{"compound": "Ti3NbCu2", "space_group": "P4/mmm", "system": "on the lattice of Ti3NbPd2", "method": "hybrid DFT (HSE06)", "density of states N(E) averaged over approximately EF ± 0.2 eV [states/eV per atom]": 0.718, "DOS spin polarization near EF [%]": -9.34, "highest spin moment of any atom [Bohr magnetons]": 1.243}
{"compound": "tetragonal TiAu₂", "space_group": "No. 139", "system": "+0.8% [100] uniaxial strain", "method": "DFT (r2SCAN)", "density of states N(E) averaged over approximately EF ± 0.2 eV [states/eV per atom]": 0.454, "average vF [10⁵ m/s]": 3.314, "DOS spin polarization near EF [%]": 43.57, "highest spin moment of any atom [Bohr magnetons]": 0.482, "strain-induced change in total energy [meV per atom]": 0.041, "uniaxial stress σ (positive in tension) [GPa]": 0.004}
{"compound": "orthorhombic PbCdSnTe₃", "space_group": "No. 44", "method": "DFT-PBEsol", "density of states N(E) averaged over approximately EF ± 0.2 eV [states/eV per atom]": 0.189}
{"compound": "tetragonal CaScTaPt₂", "space_group": "No. 119", "method": "rSCAN", "density of states N(E) averaged over approximately EF ± 0.2 eV [states/eV per atom]": 0.516}
{"compound": "cubic PdLiIn₂", "space_group": "No. 225", "method": "OFR2", "density of states N(E) averaged over approximately EF ± 0.2 eV [states/eV per atom]": 0.261, "average vF [10⁵ m/s]": 10.51}
{"compound": "monoclinic V₂MoTe₆", "space_group": "No. 12", "system": "-0.75% [010] uniaxial strain", "method": "DFT (r2SCAN)", "remark": "doubtful", "density of states N(E) averaged over approximately EF ± 0.2 eV [states/eV per atom]": 0.342}
{"compound": "trigonal Y₂Pt₃RhAl₂", "space_group": "No. 156", "method": "N12-SX", "density of states N(E) averaged over approximately EF ± 0.2 eV [states/eV per atom]": 0.388}
{"compound": "WPtCu", "space_group": "P4/nmm", "method": "DFT (LDA)", "density of states N(E) averaged over approximately EF ± 0.2 eV [states/eV per atom]": 0.470}
{"compound": "ReSTe", "space_group": "P-6m2", "method": "rVV10", "density of states N(E) averaged over approximately EF ± 0.2 eV [states/eV per atom]": 0.884, "arithmetic mean of the Voigt and Reuss shear moduli [GPa]": 16.72, "isotropic Young's modulus in the Voigt–Reuss–Hill (VRH) scheme [GPa]": 44.67, "stiffness matrix element C11 [GPa]": 85.58, "stiffness matrix element C12 [GPa]": 54.37, "stiffness matrix element C13 [GPa]": 24.62}
{"compound": "rhombohedral V₂GaC", "space_group": "No. 160", "method": "DFT (r2SCAN)", "density of states N(E) averaged over approximately EF ± 0.2 eV [states/eV per atom]": 0.526, "average vF [10⁵ m/s]": 3.263, "orientationally averaged unscreened plasma frequency [eV]": 4.052, "Drude plasma frequency for light polarized in the basal plane [eV]": 4.723, "c-axis Drude plasma frequency [eV]": 2.154, "orientationally averaged ρλ figure of merit [10⁻¹⁶ Ω m²]": 12.20}
{"compound": "hexagonal Mg₃PtAl₃Si₂", "space_group": "No. 189", "method": "TM", "density of states N(E) averaged over approximately EF ± 0.2 eV [states/eV per atom]": 0.223}
{"compound": "trigonal Hf₃SSe₄Te", "space_group": "No. 156", "system": "+1% uniaxial deformation along [11-20], cell otherwise fixed", "method": "HSE06+D3(BJ)", "density of states N(E) averaged over approximately EF ± 0.2 eV [states/eV per atom]": 0.108, "strain-induced change in total energy [meV per atom]": 0.952, "uniaxial stress σ (positive in tension) [GPa]": 1.240}
{"compound": "rhombohedral PbSiCSn", "space_group": "No. 160", "method": "DFT (r2SCAN)", "density of states N(E) averaged over approximately EF ± 0.2 eV [states/eV per atom]": 0.272, "average vF [10⁵ m/s]": 9.580}
{"compound": "tetragonal BaAuIn₅", "space_group": "No. 123", "method": "SG4", "density of states N(E) averaged over approximately EF ± 0.2 eV [states/eV per atom]": 0.438}
{"compound": "monoclinic VTaGe₄", "space_group": "No. 12", "system": "under 5 GPa", "method": "optB88-vdW", "density of states N(E) averaged over approximately EF ± 0.2 eV [states/eV per atom]": 0.381}
{"compound": "hexagonal NbIrCo", "space_group": "No. 194", "system": "under 8 GPa", "method": "DFT (LDA)", "density of states N(E) averaged over approximately EF ± 0.2 eV [states/eV per atom]": 0.737}